Simulation summary

F⁻-induced Ti–N scission under aqueous conditions in the TiF₃-NHTi(OH)₃ cluster model of an oxidized titanium nitride surface, 3 further explicit waters, etchant at 1 mol/L, a path on which the metal first binds the new group / B3LYP-D4/C-PCM (remark: this method missed its lab check; the metal has fewer neighbors than in many solids, so may react far more easily than its film; the metal may hold too few waters; ωB97M-V's barriers on metals are below measured ones; forms with a further bridge, which can be much lower, were left out) / Gibbs free energy increase at 25 °C between the two points that define the ωB97M-V barrier 24.2 kJ mol⁻¹
aqueous etching of the B–O linkage of the cluster BF₂-OSi(OH)₃, modelling borosilicate glass, by HF in combination with HCl, 3 further explicit waters, etchant at 1 mol/L, its parts already together, associative path / B3LYP-D4/C-PCM (remark: this method missed its lab check; rough, as its top isn't a saddle) / Gibbs free energy increase at 25 °C between the two points that define the ωB97M-V barrier 77.8 kJ mol⁻¹
HF₂⁻-mediated Zr–O bond scission in the ZrO₂ model cluster Zr(OH)₃-OZr(OH)₃ in water, 4 further explicit waters, etchant at 1 mol/L, a path on which the metal first binds the new group / B3LYP-D4/C-PCM (remark: this method missed its lab check; the metal has fewer neighbors than in many solids, so may react far more easily than its film; the metal may hold too few waters; ωB97M-V's barriers on metals are below measured ones; forms with a further bridge, which can be much lower, were left out) / Gibbs free energy increase at 25 °C between the two points that define the ωB97M-V barrier 58.5 kJ mol⁻¹
the aqueous cleavage of the Si-N bond of Si(NH2)2(OH)-NHSiH3 (a cluster model of silicon nitride) by OH⁻, 2 further explicit waters, etchant at 1 mol/L, associative path / B3LYP-D4/C-PCM (remark: this method missed its lab check; ωB97M-V's Si-N barriers are far below those from measured etch rates) / Gibbs free energy increase at 25 °C between the two points that define the ωB97M-V barrier 73.8 kJ mol⁻¹
aqueous Si-Si cleavage reaction between HF and the SiH₂(SiH₃)-SiH₃ cluster model of silicon, 6 further explicit waters, etchant at 1 mol/L, associative path / B3LYP-D4/C-PCM (remark: this method missed its lab check) / Gibbs free energy increase at 25 °C between the two points that define the ωB97M-V barrier 125.3 kJ mol⁻¹
Ti–O bond cleavage by F⁻ in the titanium silicate cluster model TiF₃-OSi(OH)₃ in aqueous solution, 3 further explicit waters, etchant at 1 mol/L, a path on which the metal first binds the new group / B3LYP-D4/C-PCM (remark: this method missed its lab check; the metal has fewer neighbors than in many solids, so may react far more easily than its film; the metal may hold too few waters; ωB97M-V's barriers on metals are below measured ones; forms with a further bridge, which can be much lower, were left out) / Gibbs free energy increase at 25 °C between the two points that define the ωB97M-V barrier 40.4 kJ mol⁻¹
aqueous cleavage of the Si-O bond of Si(C(CH3)3)(OH)2-OSiH3 (a cluster model of a low-k film or a silane's monolayer) by water, 3 further explicit waters, in pure water, associative path / B3LYP-D4/C-PCM (remark: this method missed its lab check) / Gibbs free energy increase at 25 °C between the two points that define the ωB97M-V barrier 127.2 kJ mol⁻¹
the aqueous oxidation of the Si-H bond of SiH(SiH3)2-H (a cluster model of silicon) by H2O2, 1 further explicit water, etchant at 1 mol/L, multistep oxidation / B3LYP-D4/C-PCM (remark: this method missed its lab check) / Gibbs free energy increase at 25 °C between the two points that define the ωB97M-V barrier 152.6 kJ mol⁻¹
H₃O⁺-mediated Si–Ge bond hydrolysis in Si(OH)₃–GeH₃ (SiGe cluster model) in aqueous solution, 3 further explicit waters, etchant at 1 mol/L, associative path / B3LYP-D4/C-PCM (remark: this method missed its lab check; probably too high, as the hydronium must stay beside the bond; ωB97M-V's barriers for Ge and SiGe are far above those from measured etch rates) / Gibbs free energy increase at 25 °C between the two points that define the ωB97M-V barrier 133.3 kJ mol⁻¹
aqueous oxidation of the Si-Si bond of SiH-Si at a corner of a ten-atom cage cut from silicon and capped with H, as on a (111) face (a cluster model of silicon) by peracetic acid with HF, 3 further explicit waters, etchant at 1 mol/L, its parts already together, multistep oxidation / B3LYP-D4/C-PCM (remark: this method missed its lab check) / Gibbs free energy increase at 25 °C between the two points that define the ωB97M-V barrier 122.5 kJ mol⁻¹
HCl attack on a ScF₂(H₂O)-NHSc(OH)₂(H₂O) cluster representing ScN with Sc–N bond rupture in aqueous medium, 3 further explicit waters, etchant at 1 mol/L, its parts already together, a path on which the metal first binds the new group / B3LYP-D4/C-PCM (remark: this method missed its lab check; the metal has fewer neighbors than in many solids, so may react far more easily than its film; the metal may hold too few waters; ωB97M-V's barriers on metals are below measured ones; forms with a further bridge, which can be much lower, were left out) / Gibbs free energy increase at 25 °C between the two points that define the ωB97M-V barrier 54.7 kJ mol⁻¹
HBr attack on a Cd(OH)(H₂O)₂-SH cluster representing CdS with Cd–S bond rupture in aqueous medium, 3 further explicit waters, etchant at 1 mol/L, its parts already together, a path on which the metal first binds the new group / B3LYP-D4/C-PCM (remark: this method missed its lab check; the metal has fewer neighbors than in many solids, so may react far more easily than its film; the metal may hold too few waters; ωB97M-V's barriers on metals are below measured ones) / Gibbs free energy increase at 25 °C between the two points that define the ωB97M-V barrier 63.3 kJ mol⁻¹